DFT results

crystal	symmetry	case	functional	remark	result
encounter complex in the gas-phase protolytic reaction of Sn(NH2)3Cl with NH3 yielding Sn(NH2)4 and HCl	-	singlet state	PW6B95-D3(BJ)//ωB97X-D3(BJ)	not checked against measurements	H_rel (298 K, separated reactants as zero) -24.2 kJ/mol
TaSi2	P6222	Cl migration by the interstitial mechanism, at the highest saddle for diffusion in three dimensions, Cl next to 5 Ta and 6 Si, host Si displaced off the lattice sites	r2SCAN	-	d_min(Cl-Ta) 2.39 angstrom; d_min(Cl-Si) 2.69 angstrom; off-centre distance of chlorine from the closest ideal silicon site (vacated) 0.35 angstrom
hydroxylated monoclinic HfO2(-111), with 2.3 terminal OH, 2.3 bridging OH and 2.3 H2O per nm²	-	C atom (bonded to O and Mo; one of 6 alike) of intact adsorbed Mo(CO)6, coverage 0.76 per nm²	r²SCAN ΔSCF on r²SCAN+rVV10 geometries	its lab check passed, but had no case like this; less sure, as electrons probably drifted into a level that the hole pulls down	C 1s core-level binding energy (CLBE, from the surface's pre-adsorption vacuum level, aligned to one measured peak) 292.94 eV
(101) surface of α-cristobalite SiO2 with 4.9 Q³ silanols/nm²	-	band of the O-H stretch of OH bonded to Si (one mode per cell) at the reacting site after the step Al-O-H* + HfCl4 → Al-O-HfCl3* + HCl (earlier: AlMe3 monomer binds at O-H and loses Me as CH4, then H2O replaces the grafted group's Me with OH, releasing CH4 (twice)), cell covering 1.6 square nanometres	r²SCAN+rVV10	the product may have lower forms	average bond length for the stretching mode 0.962 angstrom; k∥ (Cartesian, interatomic, along the bond) 49.8 eV/Å²
adsorbed Co 3-mer on O-modified Mo(110) (2×1 adlayer, θ = 1/2, threefold-coordinated sites)	-	most stable isomer identified, with any surface reaction	r²SCAN+rVV10	this method missed its lab check; it reacts with the surface, and a lower structure may well be missing	island binding energy per atom with respect to well-separated adatoms (> 0 if bound) 0.31 eV; per-atom atomisation energy of the adsorbed cluster into gas-phase atoms, leaving the clean slab 3.71 eV
β-Ga2O3	C2/m	C on O's site next to Fe on Ga's site, charge +1, spin 2, on the Ga site with 6 O at a mean 2.00 Å and the O site with 3 Ga at a mean 1.87 Å, about Cs symmetry, nucleus: O with 3 Ga at 1.83 to 2.08 Å and 1 Fe at 2.10 Å, 2.1 Å from the atom with the most spin, mean of 2 alike	PBEsol on HSE06 geometries	may be spin-contaminated	¹⁷O A_iso -10.3 MHz; axial component of the ¹⁷O hyperfine tensor, (A∥ − A_iso)/2 -2.16 MHz; electric quadrupole interaction constant eQV_zz/h of O-17 -2.57 MHz; site spin magnetisation (Voronoi-cell integration) 0.053 electrons
wurtzite gallium nitride	-	Mn_{Ga}–Mg_{Ga} center, charge -1, spin 2, about Cs symmetry, nucleus: Ga with 4 N at 1.92 to 1.96 Å, 3.18 Å from the atom with the most spin, mean of 2 alike	r²SCAN on HSE06 geometries	the isotropic part lacks core polarization; in a test radical the isotropic part was over 25% off the all-electron value	⁶⁹Ga isotropic hyperfine coupling 31.0 MHz; ⁶⁹Ga anisotropic hyperfine parameter b (A∥ = a + 2b) 1.71 MHz
otherwise H-terminated Si(001)-2×1	-	band of the umbrella of GeH3 bonded to Sn (one mode per cell) at the reacting site after the step Ge2H6(g) → GeH3* + GeH3* (at the two atoms of one dimer (bare Si and bare Sn)), cell covering 2.4 square nanometres	r²SCAN+rVV10	not checked against measurements; the product may have lower forms	IR intensity per cell with the field normal to the surface 68 km/mol
perovskite CaTiO3 with 2 In for Ti and 1 O vacancy in 8 formula units	-	lowest arrangement found, stress-free, space group P1, pseudocubic axes a ≤ b ≤ c	PBEsol on r²SCAN+rVV10 geometries	not checked against measurements	average a-axis dynamical effective charge of calcium 2.40 e; average Born effective charge of Ca along the b axis 2.49 e; average Born effective charge of Ca along the c axis 2.43 e; average a-axis dynamical effective charge of indium 3.84 e; average Born effective charge of In along the b axis 3.24 e; average Born effective charge of In along the c axis 4.04 e
bond scission in adsorbed SiIN(CH3)2 yielding SiN(CH3)2* + I* on the Si/Ti-terminated (131) plane of the C54 polymorph of TiSi2 (Miller indices for a < b < c)	-	-	rev-vdW-DF2	-	transition-state Si–I bond length for the bond being broken 4.64 angstrom; q_Bader(ads) at the TS -0.82 e
4H SiC (0001) slab with one H on every top Si atom	-	recoil ejection of C from the surface, velocity given to the C atom at 25° from the outward normal, random unshadowed azimuth, C-Si bonds to the surface: 4, 2.10 Å beneath the highest atom, 0.98 nm² cell, T = 0 K	r2SCAN	Bader's method divides the host's own bonds unreliably	Bader effective charge of the struck carbon atom before momentum transfer -2.73 e; avg. Bader charge (bonded Si neighbors, pre-kick) 2.70 e
bare β-Si3N4(0001)	-	N atom (bonded to 2 C and Hf, and to Si of the surface; one of 3 alike) of intact adsorbed Hf(NEtMe)4, coverage 0.67 per nm²	PBEsol ΔSCF on r²SCAN+rVV10 geometries	its lab check passed, but had no case like this; the surface is metastable, as it has a lower form; partly dissociated, with a bond stretched by over 18%	N 1s core-level binding energy (CLBE, from the surface's pre-adsorption vacuum level, aligned to one measured peak) 404.68 eV; N 1s CLS relative to the substrate component 1.87 eV
the reaction Al(CH3)2Cl* → Al(CH3)Cl* + CH3* on Al-terminated Al3Ti(110) precovered with 3.6 N(CH3)2 per nm²	-	1.4 nm² cell	optB88-vdW//rev-vdW-DF2	the same calculation in rev-vdW-DF2 missed its lab check on clean surfaces' barriers; the layer rearranges into a higher form than its reference, and a lower one may exist; no saddle, as the path falls straight to the products	apparent barrier along the proposed path, referenced to the gas-phase reactant -0.42 eV
a-InGaZnO (In:Ga:Zn = 1:1:2)	-	O atom (neighbours Ga at 1.83 Å (which has 4 O), Zn at 1.92 Å (4 O), Zn at 1.92 Å (4 O); 3.45 Å from the defect) at an O vacancy (charge +2; the missing O was bonded to 4 Zn; nearest metals Zn at 2.2 Å, Zn at 2.5 Å, Zn at 2.6 Å, Ga at 3.3 Å and Ga at 3.6 Å)	LAK ΔSCF on r²SCAN geometries	not checked against measurements; a learned potential made the glass; without the cell's charged background, about 0.2 eV higher per unit of positive charge	O 1s core-level binding energy shift relative to the O average in the defect-free film 0.05 eV
near-interfacial V_O in an amorphous ZrO2/Al2O3 bilayer, both layers amorphous	-	a-ZrO2, 2.0 Å from interface 1, 3-Zr-bonded site, EF at a-ZrO2 VBM, chemical potential from the O2 molecule	HSE06	one site in one model; a nearby site is lower; a lower state of another sort isn't counted; not checked against measurements	E_form(q = +1) 2.08 eV
parallel bilayer of H-WTe2 on HfS2 sliding from AbC AbA to AbC BcB stacking	-	site order bottom to top, uppercase = anion, coherently strained layers	LDA	not checked against measurements; rough, as the gap is nearly or fully closed; the LDA lacks long-range dispersion	interlayer binding energy (in AbC AbA stacking) 14.61 meV/Å²
bare rutile GeO2(110)	-	ordered monolayer of the phosphonic acid C12H27O3P (R-PO(OH)2 → RPO3H* + H*, R = dodecyl, H* on a surface anion), 2.8 molecules per nm², 1 per cell	optB88-vdW on rev-vdW-DF2 geometries	this kind of calculation missed its lab check; sensitive to the slab's thickness; such changes were mostly too negative	work function change upon coating (vacuum level shift, no band bending) -2.37 eV
Al2O3 on (0001)-oriented GaN	-	O atom (bonded to 3 Al at 1.79 to 1.85 Å; 2.6 Å from the defect's centre; 1.1 Å into the amorphous Al2O3 from the interface at the N face (000-1) of GaN) at an N vacancy (charge +1; 0.9 Å into the GaN from the interface at the N face (000-1) of GaN) in a stack	HSE06 ΔSCF	atoms' shifts narrowly missed their lab check; one small model of the interface; the glass has partly ordered	O 1s core-level shift relative to the same atom in the defect-free structure 0.88 eV
amorphous Ga-Zn-O with Ga:Zn = 1:5	-	Zn atom (with a share of the trapped electrons; neighbours O at 2.03, 2.04 and 2.08 Å; nearest metal Ga at 2.48 Å; 2.61 Å from the defect) at interstitial H (charge -1; as a hydroxyl; nearest metals Zn at 2.4 Å, Zn at 2.5 Å, Zn at 2.5 Å, Zn at 2.6 Å and Ga at 2.8 Å)	r2SCAN	such values missed their lab check; a learned potential made the glass; metals trap two of the electrons, and in HSE06 such forms are almost never as stable as charge +1; includes a lasting rearrangement of the glass	C_Q (e²qQ/h) of ⁶⁷Zn -16.1 MHz; quadrupolar asymmetry parameter ηQ 0.65
bare rutile SnO2(110) slab	-	etch step CCl4(g) → CCl3 (near the surface, with no covalent bond to it) + Cl (on 1 Sn), where the CCl3 is held as a cation (CCl4 breaking its C-Cl bond), computational cell spanning 1.29 nm² in the surface plane	r²SCAN+rVV10	not checked against measurements; sensitive to the slab's thickness; the product is barely a minimum	reaction energy from separated reactants to product -0.58 eV
the gas-phase ligand exchange Ni(dmap)2 + SiH(CH3)3 → NiH(dmap) + Si(CH3)3(OCH(CH2N(CH3)2)(CH3))	-	dmap: 1-dimethylamino-2-propoxide	PBE0-D3(BJ)//ωB97X-D3(BJ)	not checked against measurements; the saddle lies below the separated products	activation enthalpy at 298 K relative to the separated reactants on the triplet surface 33.9 kJ/mol
O dangling bond (backed by one Al and one H) near the interface of amorphous Al2O3 on monolayer WSe2	-	0.9 Å into the amorphous Al2O3 from interface 2, total charge 0, reaction: O-H + H′2 → O-H′ + HH′	HSE06+D3(BJ)	one path at one site in one model; an end point may not be fully relaxed; not checked against measurements	reaction energy ΔEr (EFS − EIS) 0.00 eV
TiSi (titanium monosilicide)	No. 62	Mo_{i} defect	PBEsol on r²SCAN geometries	not checked against measurements; it pushes an atom of Si off its site	heat of solution of Mo from bulk molybdenum 5.30 eV
RP-phase Sr4Hf3O10	-	P21/c phase under +2% (001) epitaxial strain, Ruddlesden-Popper aristotype axes chosen so that a ≤ b	PBEsol on r²SCAN+rVV10 geometries	not checked against measurements; the Ruddlesden-Popper cell can't hold tilts that may lower it	average a-axis dynamical effective charge of oxygen -2.66 e; average Born effective charge of O along the b axis -2.66 e; average Born effective charge of O along the c axis -2.66 e
w-aluminum nitride	-	N_{i}–Zr_{Al} center, charge +1, spin 1/2, about C1 symmetry, nucleus: N with 4 Al at 1.86 to 1.90 Å, 3.73 Å from the atom with the most spin	HSE06	-	isotropic part of the nitrogen-14 hyperfine tensor 5.46 MHz; dipolar hyperfine coupling T of ¹⁴N (A∥ = A_iso + 2T) 1.44 MHz; ¹⁴N quadrupole coupling constant e²qQ/h -0.55 MHz; electric field gradient asymmetry parameter 0.27; site spin magnetisation (Voronoi-cell integration) 0.025 electrons; s-orbital spin population in the atom's PAW sphere 0.002 electrons
bare Ru(0001)	-	ordered monolayer of the phosphonic acid C10H6F17O3P (R-PO(OH)2 → RPO3H* + ½ H2, R = 1H,1H,2H,2H-perfluorodecyl), 2.65 molecules per nm², 1 per cell	rev-vdW-DF2	this kind of calculation missed its lab check	height of the monolayer's topmost atom above that of the uncoated surface, excluding hydrogen atoms 12.9 angstrom
InAs (indium arsenide)	No. 216	under [111] uniaxial compressive stress	r2SCAN	-	bond distance r_In–As (bond stretched most by the load, compressive strain 10%) 2.634 angstrom; bond distance r_In–As (bond stretched most by the load, compressive strain 12%) 2.636 angstrom; bond distance r_In–As (bond stretched most by the load, compressive strain 14%) 2.639 angstrom; bond distance r_In–As (bond stretched most by the load, compressive strain 16%) 2.645 angstrom; bond distance r_In–As (bond stretched most by the load, compressive strain 18%) 2.650 angstrom
CH2OH adsorbed on Al-terminated Ni2Al3(10-11)	-	-	r²SCAN+rVV10//rev-vdW-DF2	the same calculation in rev-vdW-DF2 missed its lab check	formation energy referenced to gas-phase CH4, H2O and H2 0.15 eV
W (tungsten)	No. 223	A15 structure, (001)[010] shear, all other stress components relaxed	PBEsol	-	true shear stress τ at γ = 21% 20.4 GPa; true shear stress τ at γ = 24.5% 22.2 GPa; true shear stress τ at γ = 28% 22.6 GPa; true shear stress τ at γ = 31.5% 22.8 GPa; true shear stress τ at γ = 35% 22.9 GPa; true shear stress τ at γ = 38.5% 22.7 GPa
reaction AlCl3* → AlCl2* + Cl* on Al-terminated γ-TiAl(110) precovered with 3.7 CH3CH(CH3)O per nm²	-	1.37 nm² of surface per periodic cell	optB88-vdW//rev-vdW-DF2	the same calculation in rev-vdW-DF2 missed its lab check on clean surfaces' barriers; the layer rearranges into a higher form than its reference, and a lower one may exist; an adsorbed state may be short-lived; the search may have missed a lower arrangement of the layer; no saddle, as the path falls straight to the products	activation energy along the proposed path, from the adsorbed reactant 0.06 eV
zinc-blende CdTe	F-43m	Ti on Cd's site, net spin 1 μB at charge +1 and 2 μB at charge 0	r2SCAN	such barriers missed their lab check, and real ones can be far lower	classical e⁻ capture barrier (CCD curve crossing, q_initial = +1) 0.11 eV; non-radiative electron-capture barrier by Marcus theory, starting from charge state +1 0.10 eV; Marcus hole-capture barrier, q = 0 0.26 eV
amorphous In-Ga-Zn oxide (In:Ga:Zn = 4:2:3)	-	In atom (bonded to 6 O; 3.64 Å from the defect) at an O vacancy holding one H (charge -1; as H on metal; the missing O was bonded to 3 In and 1 Zn; nearest metals In at 2.0 Å, In at 2.0 Å, Zn at 2.3 Å, In at 2.7 Å and Zn at 3.2 Å)	HSE06 on r²SCAN geometries	such values missed their lab check, which had only other elements; a learned potential made the glass; it may ionize in a larger cell; metals trap two of the electrons, and in HSE06 such forms are almost never as stable as charge +1	quadrupole coupling constant C_Q of ¹¹⁵In 222 MHz